1. third transition state in the aqueous cleavage of the Si-O bond of Si(OH)2F-OSiH3 (a cluster model of SiO2) by acid hydrolysis with H3O⁺, 2 further explicit waters, etchant at 1 mol/L, associative path; at this point: Si-O breaks: ωB97M-V/SMD//B3LYP-D4 Si-O Wiberg bond order (bond to the leaving group) 0.19, intrinsic atomic orbital charge on the central Si 1.98 e, intrinsic atomic orbital charge on the leaving O -0.86 e